DFT results

the Boltzmann equation for a metal (r2SCAN, scaled by Ziman's formula, with PBEsol's spin-orbit correction) run on CaZrSb (P4/nmm), spin-orbit: if heavy finished: Ziman resistivity ρe-ph at T = 77 K (r²SCAN plus SOC correction, if any) = 4.35 μΩ·cm